DFT results

A C atom (in C10H24N3W; bonded to 3 H and C; one of 6 alike) of the adsorbed product of the step O-H* + W(NtBu)2(NMe2)2 → O-W(NtBu)2(NMe2)* + HNMe2 on (101) surface of α-cristobalite SiO2 with a single-silanol density of 4.9 nm⁻² (coverage 0.61 per nm²) was studied in r2SCAN+rVV10 (remark: the product may have lower forms), where its bond distance R(C–H) equals 1.09 Å, its bond distance R(C–C) equals 1.53 Å and its height above the topmost non-hydrogen atom of the adsorbate-free surface equals 1.9 Å.